Calculated properties

KRb3Ge2As4 (space group Cm) / HSE06 / highest zone-centre vibration of the computed cell: 275.4 cm⁻¹ / energy of mixing from Rb2GeAs2 and K2GeAs2 in the Ibam structure: 2.092 meV/atom
In2GaAlSb3As (space group P1) / HSE06 / highest zone-centre vibration of the computed cell: 329.7 cm⁻¹ / energy of mixing from In2GaAlAs4 and In2GaAlSb4 in the I-4 structure: 13.04 meV/atom
ZnY2ScN (space group P4/mmm) / SevenNet-l3i5 (machine-learned potential) / highest zone-centre vibration of the computed cell: 423.7 cm⁻¹
KTlPbI4 (space group Cm) / PBE0 / highest zone-centre vibration of the computed cell: 99.86 cm⁻¹ / energy of mixing from Tl2PbI4 and K2PbI4 in the C2/m structure: -0.120 meV/atom
MgAlInSe4 (space group Imma) / r2SCAN / highest zone-centre vibration of the computed cell: 316.8 cm⁻¹ / energy of mixing from MgAl2Se4 and MgIn2Se4 in the Fd-3m structure: 14.08 meV/atom
lead titanate (space group Imma) / r2SCAN / highest zone-centre vibration of the computed cell: 764.4 cm⁻¹
zinc-blende manganese(II) oxide / rigid-ion Morse (force field) / highest zone-centre vibration of the computed cell: 511.3 cm⁻¹
Ag2In4Ni2Bi3Sb (space group C2) / r2SCAN (remark: doubtful: the cells may differ in a second way, such as a distortion that only some of them made, so their differences needn't come from the stated change) / highest zone-centre vibration of the computed cell: 151.0 cm⁻¹
cubic barium metaplumbate / rev-vdW-DF2 / highest zone-centre vibration of the computed cell: 676.8 cm⁻¹
NiAgO2 (space group P2/m) / PET-OMAD-S (machine-learned potential) / highest zone-centre vibration of the computed cell: 638.6 cm⁻¹
Cs2KInCl6 (space group R-3) / HSE06 / highest zone-centre vibration of the computed cell: 279.7 cm⁻¹
NiAl2 (space group Fm-3m) / EAM (force field) / highest zone-centre vibration of the computed cell: 352.4 cm⁻¹